Calculated properties

1. MoO2Br2 + HCl → MoO2BrCl + HBr TS (protolysis, gas phase), along the singlet reaction coordinate: ωB97X-D3(BJ) magnitude of the imaginary vibrational frequency 492 1/cm, net charge of the first reactant fragment from Hirshfeld population analysis 0.04 e